{"compound": "GeCo", "space_group": "Pm-3m", "system": "(110) face, t_film = 4.1 Å", "method": "PBE", "mean distance to the nearest neighbour [Å]": 2.495, "distance between the film's outermost nuclei [Å]": 2.260, "shortest distance between two atoms [Å]": 2.495}
{"compound": "Lu2Co3Ru3B4", "space_group": "Cmmm", "method": "PBE", "remark": "doubtful: it includes the strain energy of another functional's geometry", "formation energy [eV per atom]": -0.43}
{"compound": "InGa2P3", "space_group": "Imm2", "system": "(010) face, t_film = 17.7 Å", "method": "HSE06@PBE", "calculated smallest direct gap [eV]": 2.161}
{"compound": "InGaAs2", "space_group": "P3m1", "system": "(11-20) surface, 4.1 Å film", "method": "r2SCAN0", "ionization energy [eV]": 6.37}